DFT results

compound  space group  observed  functional  calculated bandgap energy [eV]
WO<sub>3</sub> (tungstia)  P-42<sub>1</sub>m  WO3 (P21/c): band gap = 2.7 eV  r²SCAN  1.64